Computed values

r2SCAN+rVV10 run on amorphous Al57Zr22Si21 oxide (remark: a learned potential made the glass) finished: density = 3.586 g/cm3, Young's modulus = 128 GPa, average coordination number of the cations = 4.89, mean bond length = 1.877 Å, ΔE_f = -3.24 eV per atom
r2SCAN+rVV10 run on a-Se-Ge-Te-Sb (18 at.% Ge, 18 at.% Te and 13 at.% Sb, balance Se) (remark: a learned potential made the glass) finished: density = 4.802 g/cm3, Young's modulus = 17.6 GPa, ⟨CN⟩ = 2.52, mean bond length = 2.524 Å, ΔE_f = -0.141 eV per atom
r2SCAN+rVV10 run on amorphous Al51Ba39Mg10 oxide (remark: a learned potential made the glass) finished: density = 4.147 g/cm3, Young's modulus = 65.0 GPa, average coordination number of the cations = 5.19, mean bond length = 2.314 Å, ΔE_f = -3.18 eV per atom
r2SCAN+rVV10 run on amorphous Hf79Si21 oxynitride with 7% N (remark: a learned potential made the glass) finished: density = 8.045 g/cm3, Young's modulus = 144 GPa, average coordination number of the cations = 5.79, mean bond length = 2.039 Å, ΔE_f = -3.40 eV per atom
r2SCAN+rVV10 run on amorphous silicon boron aluminum oxide (Si0.65B0.18Al0.17O1.825) (remark: a learned potential made the glass) finished: density = 2.218 g/cm3, Young's modulus = 58.2 GPa, average coordination number of the cations = 3.83, mean bond length = 1.605 Å, ΔE_f = -2.91 eV per atom
r2SCAN+rVV10 run on amorphous Sn49Zn26In15Mg10 oxide (remark: a learned potential made the glass) finished: density = 6.206 g/cm3, Young's modulus = 120 GPa, average coordination number of the cations = 5.37, mean bond length = 2.066 Å, ΔE_f = -1.82 eV per atom
r2SCAN+rVV10 run on a-AlBaON (39.4 at.% Al, 5.9 at.% Ba, 33.9 at.% O and 20.8 at.% N) (remark: a learned potential made the glass) finished: density = 3.600 g/cm3, Young's modulus = 142 GPa, average coordination number of the cations = 4.65, mean bond length = 2.067 Å, ΔE_f = -2.45 eV per atom
r2SCAN+rVV10 run on a-AlMgYON (23 at.% Al, 13.1 at.% Mg, 9 at.% Y, 42.2 at.% O and 12.6 at.% N) (remark: a learned potential made the glass) finished: density = 3.521 g/cm3, Young's modulus = 134 GPa, average coordination number of the cations = 4.62, mean bond length = 2.013 Å, ΔE_f = -2.78 eV per atom
a learned potential run on amorphous magnesium aluminum silicon oxide (Mg0.5Al0.3Si0.2O1.35) finished: density = 2.796 g/cm3, atom density = 83.37 atoms/nm³, average coordination number of the cations = 4.485
r2SCAN+rVV10 run on amorphous Hf55Zr34Sr11 oxide (remark: a learned potential made the glass) finished: density = 7.573 g/cm3, Young's modulus = 135 GPa, average coordination number of the cations = 6.57, mean bond length = 2.182 Å, ΔE_f = -3.68 eV per atom
r2SCAN+rVV10 run on a-Ge-Te-Se (41 at.% Te and 13 at.% Se, balance Ge) (remark: a learned potential made the glass) finished: density = 5.298 g/cm3, Young's modulus = 25.9 GPa, ⟨CN⟩ = 2.93, mean bond length = 2.661 Å, ΔE_f = 0.0136 eV per atom
r2SCAN+rVV10 run on amorphous As26Se45Te29 (remark: a learned potential made the glass) finished: density = 4.862 g/cm3, Young's modulus = 15.6 GPa, ⟨CN⟩ = 2.31, mean bond length = 2.535 Å, ΔE_f = 0.0265 eV per atom
r2SCAN run on amorphous Co46Fe29Zr16Mo9 (remark: a learned potential made the glass) finished: density = 8.219 g/cm3, ⟨CN⟩ = 12.5, mean bond length = 2.674 Å, ΔE_f = 0.0543 eV per atom
r2SCAN run on amorphous Cu75Y25 (remark: a learned potential made the glass) finished: density = 7.158 g/cm3, ⟨CN⟩ = 11.6, mean bond length = 2.800 Å, ΔE_f = -0.147 eV per atom
r2SCAN+rVV10 run on amorphous hafnium silicon magnesium aluminum oxide (Hf0.45Si0.36Mg0.13Al0.06O1.84) (remark: a learned potential made the glass) finished: density = 5.909 g/cm3, Young's modulus = 118 GPa, average coordination number of the cations = 5.15, mean bond length = 1.943 Å, ΔE_f = -3.32 eV per atom
r2SCAN+rVV10 run on a-SiYON (23.5 at.% Si, 15.1 at.% Y, 44.8 at.% O and 16.6 at.% N) (remark: a learned potential made the glass) finished: density = 3.769 g/cm3, Young's modulus = 111 GPa, average coordination number of the cations = 4.97, mean bond length = 2.012 Å, ΔE_f = -2.78 eV per atom
r2SCAN run on amorphous Fe81B14C5 (remark: a learned potential made the glass) finished: density = 7.359 g/cm3, ⟨CN⟩ = 12.0, mean bond length = 2.483 Å, ΔE_f = 0.0822 eV per atom
r2SCAN+rVV10 run on amorphous tin indium tungsten oxide (Sn0.69In0.19W0.12O2.025) (remark: a learned potential made the glass) finished: density = 6.612 g/cm3, Young's modulus = 104 GPa, average coordination number of the cations = 5.73, mean bond length = 2.049 Å, ΔE_f = -1.81 eV per atom
r2SCAN run on Fe-B-Co-Zr metallic glass (22 at.% B, 21 at.% Co and 19 at.% Zr, balance Fe) (remark: a learned potential made the glass) finished: density = 7.264 g/cm3, ⟨CN⟩ = 11.8, mean bond length = 2.572 Å, ΔE_f = -0.0966 eV per atom
r2SCAN+rVV10 run on amorphous hafnium yttrium strontium oxide (Hf0.54Y0.36Sr0.1O1.72) (remark: a learned potential made the glass) finished: density = 7.378 g/cm3, Young's modulus = 127 GPa, average coordination number of the cations = 6.36, mean bond length = 2.224 Å, ΔE_f = -3.76 eV per atom
r2SCAN run on Fe-B-Co metallic glass (14 at.% B and 7 at.% Co, balance Fe) (remark: a learned potential made the glass) finished: density = 7.521 g/cm3, ⟨CN⟩ = 12.3, mean bond length = 2.509 Å, ΔE_f = 0.0537 eV per atom
r2SCAN+rVV10 run on a-ITZO (Sn:In:Zn = 80:12:8) (remark: a learned potential made the glass) finished: density = 6.458 g/cm3, Young's modulus = 125 GPa, average coordination number of the cations = 5.71, mean bond length = 2.073 Å, ΔE_f = -1.73 eV per atom
r2SCAN+rVV10 run on amorphous indium tin magnesium oxide (In0.44Sn0.3Mg0.26O1.52) (remark: a learned potential made the glass) finished: density = 6.112 g/cm3, Young's modulus = 122 GPa, average coordination number of the cations = 5.58, mean bond length = 2.107 Å, ΔE_f = -2.00 eV per atom
r2SCAN+rVV10 run on a-Se-As-S (36 at.% As and 5 at.% S, balance Se) (remark: a learned potential made the glass) finished: density = 4.376 g/cm3, Young's modulus = 16.2 GPa, ⟨CN⟩ = 2.36, mean bond length = 2.411 Å, ΔE_f = -0.0269 eV per atom
a learned potential run on a-SiON (37.2 at.% Si, 39.6 at.% O and 23.2 at.% N) finished: density = 2.613 g/cm3, atom density = 78.56 atoms/nm³, average coordination number of the cations = 4.002
r2SCAN+rVV10 run on amorphous Si61La23B11Al5 oxynitride with 41% N (remark: a learned potential made the glass) finished: density = 3.739 g/cm3, Young's modulus = 99.6 GPa, average coordination number of the cations = 4.56, mean bond length = 1.983 Å, ΔE_f = -2.30 eV per atom
r2SCAN+rVV10 run on a-S-Ga-Te (17 at.% Ga and 16 at.% Te, balance S) (remark: a learned potential made the glass) finished: density = 3.361 g/cm3, Young's modulus = 20.6 GPa, ⟨CN⟩ = 2.51, mean bond length = 2.303 Å, ΔE_f = -0.205 eV per atom
r2SCAN+rVV10 run on a-AlSiHfON (14.9 at.% Al, 13.7 at.% Si, 11.7 at.% Hf, 32.2 at.% O and 27.4 at.% N) (remark: a learned potential made the glass) finished: density = 5.453 g/cm3, Young's modulus = 176 GPa, average coordination number of the cations = 4.74, mean bond length = 1.916 Å, ΔE_f = -2.35 eV per atom
r2SCAN+rVV10 run on a-HfAlZrON (14.2 at.% Hf, 13.8 at.% Al, 11.4 at.% Zr, 37.5 at.% O and 23 at.% N) (remark: a learned potential made the glass) finished: density = 6.587 g/cm3, Young's modulus = 156 GPa, average coordination number of the cations = 5.38, mean bond length = 2.059 Å, ΔE_f = -2.73 eV per atom
r2SCAN+rVV10 run on amorphous silicon aluminum calcium oxide (Si0.69Al0.16Ca0.15O1.77) (remark: a learned potential made the glass) finished: density = 2.461 g/cm3, Young's modulus = 67.1 GPa, average coordination number of the cations = 4.32, mean bond length = 1.813 Å, ΔE_f = -3.07 eV per atom
r2SCAN+rVV10 run on amorphous tantalum lead aluminum oxide (Ta0.58Pb0.31Al0.11O1.925) (remark: a learned potential made the glass) finished: density = 7.585 g/cm3, Young's modulus = 64.3 GPa, average coordination number of the cations = 5.52, mean bond length = 2.124 Å, ΔE_f = -2.71 eV per atom
r2SCAN+rVV10 run on a-Ge-Te-Si (32 at.% Te and 22 at.% Si, balance Ge) (remark: a learned potential made the glass) finished: density = 4.892 g/cm3, Young's modulus = 49.8 GPa, ⟨CN⟩ = 3.36, mean bond length = 2.532 Å, ΔE_f = 0.113 eV per atom